DFT results

Crystal	Space group	System	Functional	Remark	Result	measured
Sr₃GaSb₃	No. 14	Zn substitutional on Ga (site 1 of 2), 1 in every 8 substituted	HSE06	-	calculated max. energy gap near EF 0.757 eV; calculated gap between the highest occupied and lowest unoccupied levels 0.000 eV	-
HgZn6Te7	P1	neutral Te vacancy (site 2 of 7), 28-atom cell	DSH	-	calculated max. energy gap near EF 1.905 eV; calculated gap between the highest occupied and lowest unoccupied levels 1.905 eV	-
CsFeMo₂O₈	No. 147	neutral native Cs interstitial, 36-site supercell	HSE06	not the ground state	calculated max. energy gap near EF 3.253 eV; calculated gap between the highest occupied and lowest unoccupied levels 0.000 eV; total spin magnetic moment of the cell 14 Bohr magnetons; largest local magnetic moment (spin contribution) 4.104 Bohr magnetons	-
pyrite-type ruthenium diselenide	-	-	HSE06@PBE	-	calculated max. energy gap near EF 1.166 eV; calculated gap between the highest occupied and lowest unoccupied levels 1.166 eV	band gap 0.9 eV